Simulation summary

| crystal | system | functional | perpendicular kinetic energy E$_{⊥}$ of GaF at 11.8 fs [eV] | perpendicular kinetic energy E$_{⊥}$ of GaF at 22.3 fs [eV] | perpendicular kinetic energy E$_{⊥}$ of GaF at 35.8 fs [eV] | perpendicular kinetic energy E$_{⊥}$ of GaF at 53.8 fs [eV] | perpendicular kinetic energy E$_{⊥}$ of GaF at 77.8 fs [eV] | perpendicular kinetic energy E$_{⊥}$ of GaF at 115.3 fs [eV] |
|---|---|---|---|---|---|---|---|---|
| GaN(10$\bar{1}$0) with one F on each top Ga and one H on each top N | recoil ejection of GaF from the surface, kick along the outward normal to the group GaF as a whole, which has 3 Ga-N bonds to the surface and whose Ga lies 1.60 Å below the highest atom, 0.99 nm² cell at 0 K, one trajectory after a recoil of 11.17 eV | r²SCAN molecular dynamics | 9.72 | 7.48 | 4.87 | 2.66 | 1.34 | 0.63 |